Simulation summary

At the DFT-r2SCAN level, N bound to the V vacancy in hexagonal VSi₂ [P6₂22] (N in 4-fold Si coordination) shows a closest N-Si contact of 1.77 Å and an off-centre distance of nitrogen from the closest ideal vanadium site (vacated) of 1.20 Å.